Calculations on the potassium beryllium oxide K2BeO2 in No. 139 with DFT (PBEsol) yield a bulk modulus B0 of 35 GPa.